compound	symmetry	system	theory	remark	result
AgAl₂NaS₄	I4̄, tetragonal	-	DFT (r2SCAN)	-	frequency of the lowest Γ-point optical mode (negative values denote imaginary frequencies) 59.83 cm⁻¹
Hg₄SSeTe₂	R3m, rhombohedral	-	hybrid DFT (HSE06)	-	frequency of the lowest Γ-point optical mode (negative values denote imaginary frequencies) 17.71 cm⁻¹
GeNb₄Sc₄Sn₃	I4mm, tetragonal	-	DFT (r2SCAN)	-	frequency of the lowest Γ-point optical mode (negative values denote imaginary frequencies) 83.27 cm⁻¹
IrCuAl4	C2/m	-	DFT (r2SCAN)	-	ρ 7.164 g/cm^3; ⟨dNN⟩ 2.608 Å; unit-cell parameter a 8.514 Å; lattice parameter b 3.644 Å; lattice constant c 5.771 Å; interaxial angle β in the conventional cell 109.7 °
AgAlNi	Cmcm, orthorhombic	-	PET-OMat-S (machine-learned potential)	-	formation enthalpy -0.3 eV/atom
Cl₂MnO₂Sr₂	I4/mmm, tetragonal	uniaxial strain ε = -0.8% along [001]	DFT (PBEsol)	-	electronic density of states near the Fermi level (within about 0.2 eV) 0.323 states/eV per atom; spin polarisation near the Fermi level -71.88 %; maximum local spin moment 3.486 μ_B; ΔE vs. the undeformed cell 0.253 meV per atom; uniaxial stress σ (positive in tension) -0.559 GPa
HfIrNbTa	F4̄3m, cubic	-	PET-OMAD-S (machine-learned potential)	-	frequency of the lowest Γ-point optical mode (negative values denote imaginary frequencies) 129.4 cm⁻¹
GePb₄Se₃Te₂	R3m, rhombohedral	-	optB88-vdW	doubtful: it includes the strain energy of another functional's geometry	formation enthalpy -0.4 eV/atom
NbTa₂	Fd3̄m, cubic	same cell size and shape as ZrTa₂	DFT (r2SCAN)	-	calculated electronic band gap 0.0 eV
AlS₂Sn	I4/mcm, tetragonal	-	MACE-MPA-0 (machine-learned potential)	-	modulus of rigidity (Hill average) 16.86 GPa; Hill-averaged Young's modulus 43.37 GPa; elastic modulus C11 68.59 GPa; elastic modulus C12 29.78 GPa; elastic modulus C13 3.19 GPa; elastic modulus C33 95.27 GPa
CdHg₂Te₄Zn	Pmm2, orthorhombic	-	hybrid DFT (HSE06)	-	formation enthalpy -0.4 eV/atom
AsBaFeO₆	P312, trigonal	-	DFT (r2SCAN)	not the ground state	harmonic average of the effective mass of holes over crystal directions 3.152 mₑ; maximum local spin moment 2.429 μ_B
EuGaSiZn₂	I4mm, tetragonal	-	hybrid DFT (HSE06)	-	bulk elastic modulus 64 GPa
AgF₆HfRb	P312, trigonal	-	hybrid DFT (HSE06)	-	frequency of the lowest Γ-point optical mode (negative values denote imaginary frequencies) 30.50 cm⁻¹
Al₃InP₂Sb₂	Cmm2, orthorhombic	-	AM05	-	calculated electronic band gap 0.5 eV
La2ScAlO6	R-3	-	DFT (r2SCAN)	-	formation enthalpy -3.7 eV/atom
AgBC₄N₄	P4̄3m, cubic	-	RS-DDH	-	calculated smallest valence-to-conduction band gap at the same k-point 8.176 eV
Br₆CaLaNa	P3, trigonal	same cell size and shape as NaSrLaBr₆	DFT (PBEsol)	-	calculated electronic band gap 3.2 eV
S	C222₁, orthorhombic	-	HSE06+D3	-	calculated smallest valence-to-conduction band gap at the same k-point 2.958 eV
Cd₂Se₄TeZn₃	R3m, rhombohedral	-	SevenNet-0 (machine-learned potential)	-	V/N 27 Å³ per atom
Ge2P2Te5	P-3m1	-	HISS	-	calculated smallest valence-to-conduction band gap at the same k-point 0.514 eV
BaMg₂S₃	P3̄m1, trigonal	-	PET-OMat-S (machine-learned potential)	-	frequency of the lowest Γ-point optical mode (negative values denote imaginary frequencies) 80.98 cm⁻¹
Ti2RhC	P63/mmc	-	DFT (r2SCAN)	-	V/N 13 Å³ per atom
hexagonal MnCoGe	P63/mmc	+3% uniaxial strain along [11-20]	PBEsol+DMFT	-	calculated electronic band gap 0.0 eV